amorphous InGaO_x (In/Ga = 1/5), O atom (bonded to 1 In and 3 Ga; 3.54 Å from the defect) at an O vacancy (charge +2; the missing O was bonded to 3 Ga; nearest metals Ga at 2.0 Å, Ga at 2.0 Å, Ga at 2.3 Å, Ga at 2.8 Å and Ga at 3.0 Å) | r2SCAN (remark: not checked against measurements; a learned potential made the glass; without the cell's charged background, about 0.2 eV higher per unit of positive charge; with the core hole its sign may differ) | initial-state oxygen 1s core-electron binding energy minus its mean value in the film without defects: 1.34 eV | O 1s binding energy shift in the initial-state approximation, relative to the same atom without the defect: 0.24 eV
wurtzite zinc(II) oxide [P63mc, #186], Na–Na defect pair (Na_Zn–Na_Zn), charge -1, spin 1/2, about Cs symmetry, nucleus: Na with 4 O at 2.15 to 2.25 Å, part of the defect, 2.25 Å from the atom with the most spin | HSE06 (remark: the isotropic part lacks core polarization) | a_iso(²³Na): -3.98 MHz | b(²³Na) [A∥ = a + 2b]: 3.81 MHz
adlayer of OH on the Al termination of Ni2Al3(10-11), in-plane cell area 1.21 nm² | r2SCAN+rVV10//rev-vdW-DF2 (remark: not checked against measurements; the surface itself rearranges) | adlayer formation energy per adsorbate at 8.3/nm², with gaseous H2O and H2 as reference states: -1.78 eV | adlayer formation energy per adsorbate at 12.4/nm², with gaseous H2O and H2 as reference states: -1.74 eV
SiO2(101) (α-cristobalite, 4.9 single silanols/nm²), band of the symmetric N-C stretch of CH3 bonded to N (mixed with the rock of CH3 bonded to N; Si-N stretch of N bonded to two C and Si; the higher in wavenumber of 2 such; one mode per cell) at the reacting site after the step O-H* + SiMe2(NMe2)2 → O-SiMe(NMe2)2* + CH4, in-plane cell area of 1.6 nm² | PBEsol (remark: the product may have lower forms) | average bond length for the stretching mode: 1.446 Å
RuO(EtCp) adsorbed on Ru(10-15) precovered with 11.8 O per nm², 1.35 nm² cell | RPBE//rev-vdW-DF2 (remark: the same calculation in rev-vdW-DF2 missed its lab check on clean surfaces; the layer rearranges into a higher form than its reference, and a lower one may exist; the search may have missed a lower arrangement of the layer) | formation energy w.r.t. Ru(s) + CH4(g) + H2O(g) + H2(g): 9.85 eV
monoclinic ZrO2 [P21/c], La on Zr's site next to Sc on Zr's site, charge -1, spin 1/2, about C1 symmetry, nucleus: Zr with 7 O at 2.02 to 2.37 Å, 2.09 Å from the atom with the most spin | PBEsol on HSE06 geometries (remark: this charge is never the stable one) | ⁹¹Zr quadrupole coupling constant C_Q: -43.5 MHz | Voronoi atomic spin population ρ: -0.012 electrons
H-covered Si(110) with one adatom bound to each topmost Si, etch step (*Si)(*SiH)2Si• + CHF3(g) → (*Si)(*SiH)2SiF + CHF2(g) (the dangling bond taking F from CHF3), simulation cell of 1.25 nm² | HSE06-D3(BJ)//r2SCAN+rVV10 with a ωB97M-V cluster correction (remark: not checked against measurements) | reactant adsorption energy (negative if bound): -0.14 eV | net energy change from isolated reactants to isolated products: -0.31 eV | reaction energy ΔE_r (free reactants to adsorbed products, desorption excluded): -0.43 eV | desorption energy E_des of the volatile product: 0.12 eV
cobalt [P63/mmc, #194], under [2-1-13] uniaxial tensile stress | PBEsol | transverse strain along [01-10] at 1% tensile strain: -0.2 % | transverse strain along [01-10] at 2.5% tensile strain: -0.5 % | transverse strain along [01-10] at 5% tensile strain: -0.9 % | transverse strain along [01-10] at 7.5% tensile strain: -0.9 %